compound & symmetry & case & functional & cell volume per atom [A^3/atom] \\
\hline
AlGaSnBi2 & P4/mmm & 2 + 2 superlattice & PET-OMAD-S (machine-learned potential) & 25.8 \\
Y$_{2}$Pt$_{4}$PbGe & P$\bar{3}$m1 & 1 + 1 superlattice & PET-OMat-S (machine-learned potential) & 20.3 \\